crystal, space group, case, functional, E_vac − E_VBM [eV]
alpha-MgH2, P42/mnm, "(100) surface, 13.5 Å film", PBE+D3, 6.11
BiSbSeTe₂, #12, "two-dimensional structure, thickness of 2 layers", PBE+D3(BJ), 4.91